Computed values

## cubic AlFeO2Sr6 (space group Fm-3m, #225), -0.5% uniaxial strain along [111]
MACE-MPA-0 (machine-learned potential) results
cell volume per atom: 28 A^3/atom